First-principles data

InPd₂Th₂ (space group P4/mbm, #127), Mg substitutional on In, 1 of 6 replaced | GGA-PBEsol | density of states within about 0.4 eV of the Fermi level: 0.728 states/eV per atom
Hg₂CdS₃ (space group I4̄m2, #119), neutral Hg on the S site (next to 4 Hg), supercell size: 30 atoms | r²SCAN | calculated widest gap near the Fermi level: 0.939 eV | calculated gap between filled and empty levels: 0.000 eV
Cu4Sb4SeS3Te4 (space group Pm) | rev-vdW-DF2 | density: 5.950 g/cm³ | mean distance to the nearest neighbour: 2.648 Å | lattice constant a: 7.155 Å | lattice constant b: 4.143 Å | lattice constant c: 13.65 Å | β of the conventional cell: 100.1 °
ordered Ba₂Si₀.₅Ge₀.₅(101̄0) surface (space group R3̄m, #166), 9.6 Å thick layer | GGA-PBEsol | surface energy: 0.40 J/m2
AlCu₅Ag₆ (space group Amm2, #38), neutral vacancy on the Cu sublattice (next to 7 Ag and 5 Cu), supercell size: 36 atoms | GGA-PBEsol | density of states within about 0.4 eV of the Fermi level: 0.314 states/eV per atom
FeCa₂SbO₆ (space group P2₁/c, #14) | r²SCAN (remark: not the ground state) | calculated widest gap near the Fermi level: 1.516 eV | calculated gap between filled and empty levels: 1.516 eV
Ca2Ta25C27 (space group Immm), close pair | r²SCAN | shortest distance between the two Ca atoms: 3.119 Å
Ir3Pt (space group I4/mmm) | vdW-DF2 | density of states within about 0.2 eV of the Fermi level: 1.094 states/eV per atom | mean Fermi velocity: 4.766 10⁵ m/s
ordered K₀.₅Na₀.₅CdSb (space group P3̄m1, #164) | r²SCAN | lattice constant a: 4.831 Å | lattice constant c: 8.983 Å
NbHf₂TiO₈ (space group Cmm2, #35) | HISS | largest spin moment on one atom: 0.764 μB
ordered Sn₀.₅Ge₀.₅Se₀.₅Te₀.₅ (space group Pm, #6), ultrathin sheet, 1 layer thick | LDA | cleavage energy: 0.53 J/m2
Ba4ZnHgAsP3 (space group P1) | N12 (remark: doubtful: it includes the strain energy of another functional's geometry) | energy of mixing from Ba4Hg2AsP3 and Ba4Zn2AsP3 in the P1 structure: 6.443 meV/atom
V₃Te₂ (space group I4/mmm, #139) | PBEsol+DMFT | largest lasting moment of a d shell in the paramagnet: 0.227 μB | largest instantaneous moment of a d shell: 1.938 μB
AgCoZr₄ (space group P4/mmm, #123) | PET-OMat-S (machine-learned potential) | shear modulus (Hill average): 37.06 GPa | Young's modulus (Hill average): 99.10 GPa | elastic constant C11: 167.6 GPa | elastic constant C12: 63.92 GPa | elastic constant C13: 79.39 GPa | elastic constant C33: 133.1 GPa
InZn₂Mg₃ (space group P4/mmm, #123) | GGA-PBEsol | volume: 19.0 Å³/atom
GaNi₂La(112̄0) surface (space group R3̄m, #166), 12.4 Å thick layer | LDA | density of states within about 0.2 eV of the Fermi level: 0.732 states/eV per atom